| compound | symmetry | case | method | remark | result |
|---|---|---|---|---|---|
| electron-impact ion-pair formation from gas-phase C2F3Cl yielding CFCl⁺ and CF2⁻ | - | parent molecule: chlorotrifluoroethylene | ωB97M-V//ωB97X-D3(BJ) | not checked against measurements | thermodynamic threshold energy at 0 K 13.40 eV |
| amorphous gallium-zinc oxide (1:1 Ga:Zn) | - | O atom (bonded to 2 Ga and 1 Zn at 1.84 to 1.95 Å) (the higher in coupling of 2 such), defect-free, quenched sample 2 | r2SCAN with semicore states | such values missed their lab check; a learned potential made the glass | ¹⁷O quadrupole coupling C_Q (eQV_zz/h) 5.88 MHz |
| Ca adatom on a free-standing 1H-MoS2 monolayer containing a single top-layer S vacancy | - | at the transition state for passing through | r2SCAN+rVV10 | an electronic state is unsure | structural deformation energy of the sheet 7.99 eV |
| bare TiN(100) | - | reaction WF6 → WF5* + F* at a full inhibitor layer of aniline (bound by aniline → C6H6N* + ½ H2; 4.5 per nm²), 1.78 nm² cell | r2SCAN+rVV10 | not checked against measurements; from a constrained structure, not a true saddle; the top may be a constrained point on the way into the layer | TS energy relative to separated reactants 0.71 eV; transition-state energy difference between the inhibited and uninhibited surfaces (inhibited − uninhibited, each at its best site) 3.83 eV |
| non-crystalline In–Ga–Zn oxide with [In]:[Ga]:[Zn] = 1:1:2 | - | O atom (bonded to 1 In, 1 Ga and 1 Zn; 3.12 Å from the defect) at interstitial H (charge +1; as a hydroxyl; nearest metals Zn at 2.3 Å, Ga at 2.4 Å, Ga at 2.7 Å, Zn at 2.9 Å and Zn at 3.1 Å) | LAK on r2SCAN geometries | such values missed their lab check; a learned potential made the glass; includes a lasting rearrangement of the glass | ¹⁷O quadrupole coupling C_Q (eQV_zz/h) 3.84 MHz |
| dissociation of adsorbed MoOCl4 into adsorbed MoOCl3 and Cl on O-precovered Mo(110) (5.3 O atoms per nm²) | - | 1.12 nm² cell | r2SCAN+rVV10//rev-vdW-DF2 | the same calculation in rev-vdW-DF2 missed its lab check on clean surfaces' barriers; the layer rearranges into a higher form than its reference, and a lower one may exist; an adsorbed state may be short-lived; it may split as it lands | ETS − EIS, with the adsorbed reactant as initial state 0.02 eV |
| wurtzite GaN | P63mc | Be on Ga's site next to interstitial H, charge 0, C3v symmetry | RPBE at r2SCAN's lattice | - | H–N bond length at the defect 1.016 Å; d(H···N) from the defect H to the closest acceptor it faces 2.457 Å; mean separation of the defect's beryllium atom from 3 neighbouring nitrogen atoms 1.694 Å |
| bulk solid SnF4 | I4/mmm | etch reaction SnF4(s) + 4 CH4(g) → Sn(CH3)4(g) + 4 HF(g) | ωB97M-V//r2SCAN+rVV10 | only r2SCAN+rVV10 has a lab check's verdict | net reaction energy per atom removed 4.89 eV |
| the gas-phase dissociation GeMe3(NHMe)⁺ → GeMe2(NHMe) + CH3⁺ | - | - | ωB97M-V//ωB97X-D3(BJ) | not checked against measurements | dissociation energy at 0 K 5.36 eV |
| CHCHCHCCH* → CHCHCCH* + CH* reaction on silicon-terminated IrSi(011) (axes b < a < c) | - | - | harmonic transition-state theory on rev-vdW-DF2 | this method missed its lab check on barriers | log10(k1/s⁻¹), forward step, T = 200 °C -1.8; log10(k1/s⁻¹), forward step, T = 300 °C 0.8; log10(k1/s⁻¹), forward step, T = 400 °C 2.7; log10 of the reverse reaction rate per site in s⁻¹ at unit coverages and 300 °C 6.1 |
| single HCl molecule on a free-standing h-BN monolayer with a pore formed by removing one six-membered ring and passivating each of the 6 edge atoms with one H | - | - | HSE06-D3(BJ) on r2SCAN+rVV10 geometries | r2SCAN+rVV10 missed its lab check on the few such cases measured; partly strain, at r2SCAN+rVV10's lattice constant | potential energy at the permeation saddle point relative to infinite gas–sheet separation 1.92 eV; translocation barrier measured from the physisorption minimum 2.14 eV |
| a-Al2O3 (7.2 OH/nm²) | - | reaction C6H6N* + H2O → aniline + OH* at a full inhibitor layer of aniline (bound by aniline + OH* → C6H6N* + H2O; 4.5 per nm²), 1.11 nm² cell, gas at 10 Pa | transition-state theory on r2SCAN+rVV10 | this method missed its lab check on layers' densities and losses; a higher saddle may lie on the way; one patch of a glass that a learned potential made; the slab has a lower form | Arrhenius activation energy for reaction from the adsorbed state (250 °C) 1.24 eV; lg(A/s⁻¹) for the forward reaction of the adsorbed reactant, T = 250 °C 13.1; log10 of the forward rate constant from the adsorbed state (s⁻¹) at 250 °C 1.1; log10(k_rev/s⁻¹) at 250 °C 4.0; log10 of the reaction probability per surface collision at 250 °C -7.1 |
| bare W(110) | - | surface W atom (bonded to H and 10 W; level with the adsorbate-free surface's top heavy atom; one of 3 alike) beside adsorbed atomic H, coverage 0.88 per nm² | r2SCAN on r2SCAN+rVV10 geometries | - | Q_Bader of W (ground state) 0.08 e; final-state partial charge on W from Bader analysis, including the charge of the core hole -0.49 e; CLS_max − CLS_min for W 4f7/2 over like atoms (initial state) 0.07 eV |
| In-doped layered hexagonal AlN (8.33% of cation sites, layers held flat) | - | clamped to the wurtzite phase's (0001) plane at -2% biaxial strain, one quasi-random Al44In4N48 cell | r2SCAN+rVV10 | not checked against measurements | a 3.076 Å; unit-cell dimension along the c axis 4.667 Å |
| alpha-quartz silica | No. 154 | magnesium–hydrogen defect pair (Mg_Si–H_i), net spin 0 μB at charge +1 and 1 μB at charge 0, in a metastable form at charge 0 | DD-r2SCAN | it has rearranged away from the named sites | (+/0) CTL above the VBM 3.06 eV; (+/0) CTL below the CBM 7.52 eV |
| MgO | Fm-3m | Mn on Mg's site, in its lowest form at each charge | DD-r2SCAN | not checked against measurements | V_rel (q = 0) 3.9 Å³ |
| gas-phase dissociative electron attachment e⁻ + GeMe2(OMe) → GeMe2⁻ + OCH3 | - | - | PBE0-D3(BJ)//ωB97X-D3(BJ) | not checked against measurements | thermodynamic threshold energy at 0 K 2.03 eV |
| non-crystalline InGaZnO4 formed by cooling at 270 kelvin per picosecond | - | Zn atom (bonded to 5 O; to 4 O without the defect; 3.52 Å from the defect) at an O vacancy (charge +2; the missing O was bonded to 1 In, 1 Ga and 1 Zn; nearest metals Zn at 1.7 Å, In at 2.1 Å, Ga at 2.9 Å, Zn at 3.2 Å and Zn at 3.5 Å) | LAK on r2SCAN geometries | such values missed their lab check; a learned potential made the glass; includes a lasting rearrangement of the glass | ⁶⁷Zn NQCC (C_Q) 21.9 MHz |
| rs-ZnO with 4.17% Sc and 2.08% charge-compensating vacancies on the cation sites | - | stress-free, one quasi-random Zn45Sc2O48 cell | r2SCAN+rVV10 | - | a 4.260 Å |
| substitution of Si by P at the coincidence interface formed by the Si-terminated (111) surface of CoSi2 and the N-terminated (0001) surface of WC-type TaN | - | one solute atom per 0.86 nm², matched at 7:12 surface cells, rotated by 10.9°, TaN strained by -2.2% and -2.2% | GGA-PBEsol | the same calculation in r2SCAN missed its lab check; an idealized interface, with no sites tried inside the TaN; a lower structure may exist; the clean interface may be only metastable; the conductor would break within itself first; the fracture surfaces are metastable | effect of solute on work of separation, per solute atom, Rice-Wang (positive = cohesion-enhancing, negative = embrittling), CoSi2-side fracture surface carrying the solute -0.60 eV |
| NiAs-type nickel bismuthide | - | - | RPBE + Boltzmann transport | the same calculation in r2SCAN missed its lab check | phonon-limited electrical resistivity along a at 295 K 9.99 μΩ·cm; electrical resistivity due to phonon scattering at 295 K, current along c 14.7 μΩ·cm; direction-averaged phonon-limited resistivity at 295 K 11.2 μΩ·cm |
| gas-phase electron-impact dissociative ionization RhF3 + e⁻ → F⁺ + RhF2 + 2e⁻ | - | - | CCSD(T)//ωB97X-D3(BJ) | not checked against measurements | thermodynamic threshold energy at 0 K 19.84 eV |
| clean (001) surface of monoclinic WO3 | - | ordered monolayer of the sulfonic acid C4H10O3S (R-SO3H → RSO3* + H*, R = butyl, H* on a surface anion), 1.84 molecules per nm², 1 per cell | optB88-vdW on rev-vdW-DF2 geometries | this kind of calculation missed its lab check; such changes were mostly too negative; protons moved, so the layer isn't quite the equation's product | coating-induced vacuum level shift without band bending -0.88 eV |
| gaseous TaCl2Br | - | name: bromodichlorotantalum | CCSD(T)//ωB97X-D3(BJ) | not checked against measurements; a ground state's spin is unsure | vertical IP 7.60 eV; adiabatic ionization potential 7.38 eV; vertical electron affinity 1.47 eV; AEA 1.53 eV |